Calculated properties

crystal & symmetry & system & functional & result \\
\hline
(013) Co3NiB2 surface & Pma2, orthorhombic & - & r2SCAN & surface energy 2.83 J m-2 \\
KCu2SbSe4 & I-42m, tetragonal & - & HSE06 & formation energy per atom -0.45 eV/atom \\
Al6O3(PO4)4 & C2, monoclinic & - & r2SCAN & formation energy per atom -2.90 eV/atom \\
PbSnSe2 & P21/c, monoclinic & temperature: 300 & r2SCAN+rVV10 & phonon thermal conductivity along the c axis at 300 K from r2SCAN Boltzmann transport calculations 1.31 W/m·K \\